Simulation summary

crystal & symmetry & theory & result \\
\hline
Ba$_{2}$Ag$_{3}$Sb$_{5}$ & C2/c & r²SCAN+rVV10 & average volume of barium atoms by Bader partitioning 28.7 Å3; average volume of silver atoms by Bader partitioning 23.1 Å3; average volume of antimony atoms by Bader partitioning 32.1 Å3 \\
K$_{2}$AtCl & R$\bar{3}$m & r²SCAN+rVV10 & average volume of potassium atoms by Bader partitioning 22.5 Å3; average volume of astatine atoms by Bader partitioning 63.3 Å3; average volume of chlorine atoms by Bader partitioning 41.8 Å3 \\
Mg$_{2}$Hf$_{3}$Zn$_{2}$ & Cmmm & DFT (r2SCAN) & average volume of magnesium atoms by Bader partitioning 12.8 Å3; average volume of hafnium atoms by Bader partitioning 20.1 Å3; average volume of zinc atoms by Bader partitioning 27.6 Å3 \\
TmAuGe & P6$_{3}$mc & DFT (r2SCAN) & average volume of thulium atoms by Bader partitioning 15.2 Å3; average volume of gold atoms by Bader partitioning 25.0 Å3; average volume of germanium atoms by Bader partitioning 20.1 Å3 \\